Calculated properties

Calculations on O* on Ni(111) with RPA (VASP, k points: 16) yield an adsorption energy of oxygen at a coverage of 1/4 ML of -2.19 eV.
With the mean of r2SCAN and BEEF-vdW, we obtain for atomic oxygen on a Zn monolayer on Cu/Zn(0001) (remark: the structure didn't stay intact) an adsorption energy of oxygen at a coverage of 1/4 ML of -1.88 eV, an energy of adsorption of additional oxygen from 1/4 up to 1/2 monolayer coverage of -1.11 eV and an energy change on swapping the surface and subsurface layers under oxygen of 0.52 eV atom⁻¹.